Computed values

| compound | symmetry | system | functional | remark | result |
|---|---|---|---|---|---|
| WC-type WN | - | Re(W) defect, 1 in 18 | DFT (r2SCAN) | - | substitution energy E_sub 0.7 eV |
| ordered In0.75Ga0.25N | P-4m2, no. 115 | V(In)^{0} defect (site 2 of 2), 32-atom cell, from the pure elements | hybrid DFT (HSE06) | doubtful: it includes the strain energy of another functional's geometry | formation energy E_f 6.4 eV |
| Mg2Cd2HgSeTe4 | C2 | - | DFT (PBEsol) | - | E_form -0.6 eV per atom |
| GaRh2CaGe | P4/nmm, no. 129 | - | PET-OMAD-S (machine-learned potential) | without LO-TO splitting | highest Γ-point phonon frequency 265 cm⁻¹ |
| BiCu2Sr2Sb | C2/m, no. 12 | - | DFT (r2SCAN) | - | E_form -0.7 eV per atom |
| Ga4AgIr3Sr2 | P-4m2, no. 115 | - | DFT (r2SCAN) | - | lattice constant a 4.353 Å; c 10.30 Å |
| PbRh8Ge5Si2 | P1, no. 1 | close pair | DFT (PBEsol) | - | density of states within about 0.4 eV of the Fermi energy 0.417 states/eV per atom |
| ordered Tl2Zn0.5Hg0.5SnS4 | P2, no. 3 | - | GLLB-SC | - | effective mass of electrons 0.92 m_0 |